First-principles data

When Pb2HgS2Br2 [C2/m] (on the lattice of Pb2HgS2I2) is calculated with rev-vdW-DF2, the mean distance to the nearest neighbour is 2.724 Å and the mean distance from the Br site to its 6 nearest neighbours is 3.483 Å. We ran r2SCAN0 on monosilane [C2/c] (at 8 GPa) and found that its onset of strong absorption (10 per μm) is 8.045 eV, its reflectance at 589 nm is 8.647 %, its refractive index at 589 nm is 1.833, its extinction coefficient at 589 nm is 0.000, its refractive index at 193 nm is 2.172 and its extinction coefficient at 193 nm is 0.000.